crystal & space group & case & method & electron affinity [eV] \\
\hline
ordered In₀.₅Al₀.₅P & No. 115 & (100)-oriented surface, outermost layer AlP, subsurface InP, from the bulk band edges & DFT (r2SCAN) & 3.77 \\
MgRuO₄ & No. 13 & (001)-oriented surface, outermost layer half a layer of O, subsurface half a layer of O, O, MgRu, O, O, O and O, from the bulk band edges & hybrid DFT (HSE06) & 6.77 \\
strontium nickel tungstate (Sr₂NiWO₆) & No. 87 & (001)-oriented surface, outermost layer half a layer of Sr₂O₂, subsurface NiWO₄, from the bulk band edges & hybrid DFT (HSE06) & 0.21 \\
potassium hydroxide (KOH) & No. 14 & (100)-oriented surface, outermost layer H, subsurface O, from the bulk band edges & DFT (r2SCAN) & -0.64 \\